HSE06 ΔSCF on r2SCAN+rVV10 geometries predicts that a C atom (in C2H5Cl3Ta; bonded to 2 H, C and Ta) of the adsorbed product of the step O-TaCl4* + BEt3 → O-TaEtCl3* + BEt2Cl (earlier: TaCl5 binds at O-H and loses Cl as HCl) on (101)-oriented α-cristobalite SiO2 with a single-silanol surface concentration of 4.9 × 10¹⁴ cm⁻² (adsorption density 0.61 nm⁻²) (remark: its lab check passed, but had no case like this; the product may have lower forms) has a core-level C 1s binding energy (from the vacuum level of the adsorbate-free surface, calibrated to one measured line) of 289.80 eV.